Calculated properties

Compound & Symmetry & Case & Functional & Remark & Result \\
\hline
CuAgZnIn & F-43m & - & r²SCAN+SOC & - & V/N 16 Å^3/atom \\
Hf2Au3Rh & P4mm & - & MACE-MPA-0 (machine-learned potential) & - & lowest zone-center optical phonon frequency (negative if imaginary) 65.85 1/cm \\
PtPdSe4 & P21/c & under biaxial strain of +3% in the (001) plane & r²SCAN+rVV10 & - & lowest zone-center optical phonon frequency (negative if imaginary) 17.21 1/cm \\
TiRuAuSn & I-4m2 & - & DFT-HSE06 & doubtful: it includes the strain energy of another functional's geometry & heat of formation -0.3 eV atom⁻¹ \\